DFT results

Formula	Space group	System	Method	Remark	Result
Co₅Pt₂Rh	I4/mmm	neutral vacancy on the rhodium sublattice (VRh), 32-atom supercell	r2SCAN+rVV10	-	electronic density of states near the Fermi level (within about 0.4 eV) 0.817 states/eV per atom; spin polarization ratio near the Fermi energy -65.87 %; total spin moment m_s of the cell 47.26 μ_B; largest local spin magnetic moment μ_spin 2.197 μ_B
Cd₄FeOSe₄ (100)	I4̄	t_film = 9.1 Å	HSE06	doubtful: it includes the strain energy of another functional's geometry	surface energy 0.59 J m⁻²
Au₂In₃PtY₃ (101̄0)	P6̄2m	t_film = 13.3 Å	r2SCAN+SOC	doubtful: it includes the strain energy of another functional's geometry	surface energy 1.43 J m⁻²
AlO₆Sc₃	Cmc2₁	nitrogen replacing oxygen (NO) (site 2 of 4), 1/24 substitution	PBEsol	-	substitution energy E_sub 5.38 eV
BiGaSr₄ (010)	C2/c	t_film = 14.7 Å	r²SCAN	-	surface energy 0.35 J m⁻²
InAl3PAs3	P3m1	(11-20) surface, 8.1 Å film	N12	-	electron affinity 3.43 eV
TaSn3S8	C2/m	Cl substituting for S (site 3 of 4), 1 in 24	r2SCAN+SOC	-	electronic density of states near the Fermi level (within about 0.4 eV) 0.203 states/eV per atom
Au₃Hf₃Ir₂	P6̄2m	neutral vacancy on the iridium sublattice (VIr), 24-atom supercell	HSE06	-	electronic density of states near the Fermi level (within about 0.4 eV) 0.418 states/eV per atom
Sr3Rh4Zn2	C2/m	-	PBEsol	-	electronic density of states near the Fermi level (within about 0.2 eV) 0.871 states/eV per atom; polycrystalline shear modulus in the Voigt-Reuss-Hill approximation 32.90 GPa; Hill-averaged Young's modulus 86.54 GPa; Poisson's ratio (Voigt–Reuss–Hill average) 0.315; polycrystalline P-wave velocity 4.218 km s⁻¹; shear sound speed (polycrystalline) 2.190 km s⁻¹
AuMg₄Pd₂Rh	R3̄m	-	HSE06	-	electronic density of states near the Fermi level (within about 0.2 eV) 0.348 states/eV per atom
C₄NbScZr₂	Imma	-	r2SCAN+rVV10	-	electronic density of states near the Fermi level (within about 0.4 eV) 0.167 states/eV per atom
Mo₄SSe₃Te₄	P1	neutral vacancy on the molybdenum sublattice (VMo) (next to 2 S, 2 Se and 2 Te), supercell size: 24 atoms, reference: pure elements	SCAN+rVV10	doubtful: it includes the strain energy of another functional's geometry	defect formation enthalpy ΔH_f 4.23 eV
O₅PbSr₄	I4	neutral copper interstitial (Cuᵢ), supercell size: 30 atoms, reference: pure elements	AM05	doubtful: it includes the strain energy of another functional's geometry	defect formation enthalpy ΔH_f 3.91 eV
Ag3Ga2AlSe6	I-4	-	PET-OMat-S+D3(BJ) (machine-learned potential)	-	compression modulus 57 GPa
AlGeLa	P6₃/mmc	-	HSE06	doubtful	electronic density of states near the Fermi level (within about 0.4 eV) 0.271 states/eV per atom
Ni3GeSi2	-	(001) film, about 8 Å thick ({101} on the underlying tetragonal axes), with Pd for the outermost Ni	r²SCAN	-	electronic density of states near the Fermi level (within about 0.2 eV) 0.421 states/eV per atom
Rh3Sn	I4/mmm	(100) surface, 4.0 Å film	r²SCAN	-	electronic density of states near the Fermi level (within about 0.2 eV) 1.505 states/eV per atom
Ba₃Hf₂O₉Sc	P3̄m1	zirconium replacing hafnium (ZrHf), 1/4 substitution	r²SCAN	-	lattice constant a 5.918 Å; lattice parameter c 7.255 Å; average distance from the dopant site to its 6 nearest neighbors 2.096 Å; relative change in mean atomic volume 0.345 %
TaRh	P4/mmm	(101) surface, 13.7 Å film	HSE06	doubtful: it includes the strain energy of another functional's geometry	surface energy 2.37 J m⁻²
AuCdCs₂O	P2₁/m	-	SevenNet-0 (machine-learned potential)	doubtful: it relaxed to a cell whose proportions differ from the given one's by over 8%	compression modulus 17 GPa
HfN₄TaZr₂	P3m1	neutral vacancy on the zirconium sublattice (VZr) (site 1 of 2), supercell size: 32 atoms, reference: pure elements	r2SCAN+SOC	doubtful: it includes the strain energy of another functional's geometry	defect formation enthalpy ΔH_f 2.63 eV
Ba₃O₅Si	I4/mcm	rhodium replacing silicon (RhSi), 1/4 substitution	r2SCAN+rVV10	-	total spin moment m_s of the cell 1 μ_B; largest local spin magnetic moment μ_spin 0.470 μ_B
gamma-Ti3O5	C2/c	N substituting for O (site 1 of 3), 1 in 20	PBEsol	-	substitution energy E_sub 2.29 eV
Co₄Mn₂PdPt₂	C2/m	-	HSE06	-	electronic density of states near the Fermi level (within about 0.4 eV) 0.318 states/eV per atom; spin polarization ratio near the Fermi energy -35.29 %; largest local spin magnetic moment μ_spin 3.988 μ_B
Hf5CN4	C2/m	-	HSEsol	-	calculated band gap 0.00 eV
Cd4Hg2S5Te	C222	-	DD-r2SCANH	-	calculated widest gap in the density of states around E_F 1.480 eV; calculated highest occupied to lowest unoccupied eigenvalue gap 1.480 eV
Ge₃Pb₄Sn	Cm	-	r²SCAN	-	electronic density of states near the Fermi level (within about 0.4 eV) 0.205 states/eV per atom
Ge₃NiPt₂Ti₃ (100)	Imm2	t_film = 8.2 Å	r²SCAN	-	mean NN distance 2.432 Å; distance between the top and bottom atomic planes of the slab 6.286 Å; minimum atomic pair distance r_min 2.347 Å
Cr8C7P	C2	-	PBEsol	-	electronic density of states near the Fermi level (within about 0.4 eV) 0.589 states/eV per atom; CrP–CrC mixing energy (Cmcm endmembers as reference) 68.88 meV/atom
L12 Ir₃Nb	-	cadmium replacing iridium (CdIr), 1/24 substitution	optPBE-vdW	-	electronic density of states near the Fermi level (within about 0.4 eV) 0.488 states/eV per atom
AsSb₃Te₃	C2/m	neutral vacancy on the arsenic sublattice (VAs), 42-atom supercell	rVV10	-	electronic density of states near the Fermi level (within about 0.4 eV) 0.284 states/eV per atom
B₃TaV (001)	Cmcm	t_film = 4.6 Å	PBEsol	-	calculated band gap 0.00 eV